Calculated properties

TiNbO4 in I-4m2, -0.8% biaxial strain in the (001) plane by CHGNet 0.3.0 (machine-learned potential) -> strain energy per atom 0.980 meV/atom, direction-averaged in-plane stress σ_ip (positive for tension) -1.706 GPa
IrPtSi2 in No. 11, +2% (010) biaxial strain by MACE-MPA-0 (machine-learned potential) -> strain energy per atom 10.37 meV/atom, direction-averaged in-plane stress σ_ip (positive for tension) 5.450 GPa
Cd2ZnSTe2 in Imm2, +1% biaxial strain in the (001) plane by Stillinger-Weber (force field) -> strain energy per atom 1.176 meV/atom, direction-averaged in-plane stress σ_ip (positive for tension) 0.661 GPa
CaMg2Bi2 in No. 164, -0.5% uniaxial deformation along [1-100] by DFT-r2SCAN -> strain energy per atom 0.157 meV/atom, stress along the uniaxial loading direction (positive for tension) -0.326 GPa